Computed values

With PBEsol, we obtain for Zn3S2Te [I-4m2, tetragonal] a formation energy per atom of -0.62 eV/atom. Calculations on ZnTiF6 [Fm-3m, cubic] with SevenNet-0 (machine-learned potential) yield a formation energy per atom of -2.98 eV/atom. With PBEsol+D3(BJ), we obtain for Ag2SnSTeSe [Cc] (remark: doubtful: it includes the strain energy of another functional's geometry) a formation energy per atom of -0.08 eV/atom. With PBEsol, we obtain for SnGeSi4 [P3m1, trigonal] a formation energy per atom of 0.10 eV/atom.